First-principles data

compound  symmetry  system  theory  quadrupole coupling eQVzz/h of ⁴⁷Ti [MHz]  net spin on the atom (in its Voronoi cell) [electrons]
rutile titanium(IV) oxide  P4₂/mnm, no. 136  Ga on the Ti site (Ga_Ti), charge +1, spin 1, about Cs symmetry, nucleus: Ti with 6 O at 1.83 to 2.13 Å, 2.12 Å from the atom with the most spin  r2SCAN on HSE06 geometries  15.7  -0.039